Computed values

Within MS1, a substitutional I impurity at the Te site (I(Te)) (site 1 of 2) in Pt₄SSe₅Te₂ [P3m1, no. 156] (substitution level 1/6) (remark: doubtful: it includes the strain energy of another functional's geometry) is found to have a substitution energy E_sub of 0.96 eV.